DFT results

Calculations on Al₃Ga₇ (space group C2/m, no. 12) with HSE06 yield a DOS within ~0.2 eV of EF of 0.324 states/eV per atom.
Calculations on the (110) surface of TiNi2Cu (space group P4/mmm) (4.3 Å film) with HSE12 yield a DOS within ~0.2 eV of EF of 0.308 states/eV per atom.
Calculations on SiTi₅ (space group R32, no. 155) with HSE06 yield a DOS within ~0.2 eV of EF of 0.468 states/eV per atom.
With PBEsol, we obtain for a (110)-oriented surface of InY₂Zn (space group P4/mmm, no. 123) (5.1 Å thin film) (remark: doubtful) a DOS within ~0.2 eV of EF of 1.225 states/eV per atom.